Computed values

- amorphous InGaZnO4, O atom (neighbours Zn at 2.06 Å (which has 4 O), In at 2.11 Å (5 O), In at 2.15 Å (5 O), In at 2.24 Å (6 O); 2.32 Å from the defect) at an O vacancy (charge +2; the missing O was bonded to 2 In, 1 Ga and 1 Zn; nearest metals In at 2.3 Å, In at 2.3 Å, Zn at 2.5 Å, Ga at 2.9 Å and Ga at 3.2 Å), 1 eV broadening, energy scale calibrated to ZnO's measured peak: r²SCAN with a full core hole (remark: such values missed their lab check; a learned potential made the glass) E_onset (O K-edge, σ = 0.25 Mb) 531.94 eV, O K-edge absorption centroid position in the 528–548 eV window 538.11 eV, 1st peak energy in O K-XANES (of 2 peaks) 533.3 eV, O K-edge absorption peak energy (2nd of 2 peaks) 537.9 eV